DFT results

With r²SCAN, we obtain for B on Ga's site next to interstitial Be in wurtzite GaN in P63mc (charge +2, Cs symmetry, local vibrational mode: the 2nd highest of 13, mainly a stretch of N-Be) a harmonic vibrational frequency shift on substituting ¹⁰B for the defect's ¹¹B of 2.5 cm⁻¹ and an isotopic shift in harmonic frequency on replacing ¹⁴N with ¹⁵N at a site 1.64 Å from the defect's Be of -11.7 cm⁻¹.
With r²SCAN, we obtain for a hydrogen interstitial defect complexed with a hydrogen interstitial defect in 3C-SiC (3C polytype, charge 0, Cs symmetry, local vibrational mode: the highest of 5, mainly a stretch of C-H) (remark: rough, as the stretch pulls hard on its neighbours) a change in harmonic vibrational wavenumber upon substituting deuterium for both hydrogen atoms in the defect of -890.0 cm⁻¹, a ν(H)/ν(D) (harmonic, H → D at both defect H atoms) of 1.376 and a ¹²C→¹³C isotope shift of the harmonic frequency for one C atom 1.08 Å from the defect's H of -6.6 cm⁻¹.